Calculated properties

DFT-HSE06 gives the complex formed by a substitutional Cl impurity at the O site and H at an interstitial site (Cl_{O}–Hᵢ) in m-zirconium oxide (charge +1, spin 1/2, on the O site with 3 Zr at a mean 2.09 Å, about C1 symmetry, nucleus: Zr with 6 O at 2.11 to 2.27 Å and 1 Cl at 2.44 Å, with the most spin) (remark: hardly checked against measurements for such a metal; this charge is never the stable one; much of the isotropic part may be the PAW potential's error; the isotropic part is numerically unsure by about 3 MHz; the orbital term is left out, and may be large; the isotropic part lacks core polarization) a principal ⁹¹Zr hyperfine value (smallest in size) of 61.0 MHz, a principal ⁹¹Zr hyperfine value (middle in size) of 80.0 MHz and a principal ⁹¹Zr hyperfine value (largest in size) of 109 MHz.
DFT-HSE06 predicts that a substitutional W impurity at the Hf site (W_{Hf}) in ordered Hf₀.₅Zr₀.₅O₂ (space group Pc) (polar orthorhombic phase, Hf and Zr in alternate (001) planes, charge -2, spin 1, about C1 symmetry, nucleus: Zr with 7 O at 2.04 to 2.27 Å, 3.42 Å from the atom with the most spin) (remark: hardly checked against measurements for such a metal; this charge is never the stable one; the isotropic part is numerically unsure by about 3 MHz; the isotropic part lacks core polarization) has a principal ⁹¹Zr hyperfine value (smallest in size) of -7.15 MHz, a principal ⁹¹Zr hyperfine value (middle in size) of -8.14 MHz and a principal ⁹¹Zr hyperfine value (largest in size) of -8.91 MHz.